Computed values

Compound  System  Theory  Remark  Result
freestanding ZrO$_2$ membrane with ($\bar{1}$01) faces and 8 cation layers, derived from the monoclinic P21/c polymorph  3 H$_2$O(ads) per side per cell, cell area 35 Å²  PBEsol on r2SCAN+rVV10 geometries  not checked against measurements  energy relative to the bulk monoclinic (P21/c) phase and free H2O at 0 K -100.6 meV per cation
freestanding Hf$_{0.5}$Zr$_{0.5}$O$_2$ membrane with (112) faces and 8 cation layers, derived from the tetragonal P42/nmc polymorph  4 H$_2$O adsorbed on each side of the slab per 37 Å² cell, Hf and Zr on alternating planes, indexed to a 3.6 × 3.6 × 5.2 Å bulk cell  r2SCAN+rVV10  not checked against measurements; it may have no barrier to the lower form; only metastable  energy relative to the bulk monoclinic (P21/c) phase and free H2O at 0 K -85.7 meV per cation; energy above the lowest structure found for this film 70 meV per cation
freestanding HfO$_2$ membrane with (100) faces and 8 cation layers, derived from the tetragonal P42/nmc polymorph  indexed with a = 3.6 Å, b = 3.6 Å, c = 5.2 Å, coverage of 1 H$_2$O per 37 Å² on each surface  r2SCAN on r2SCAN+rVV10 geometries  not checked against measurements; it may have no barrier to the lower form; only metastable  energy relative to the bulk monoclinic (P21/c) phase and free H2O at 0 K 355.8 meV per cation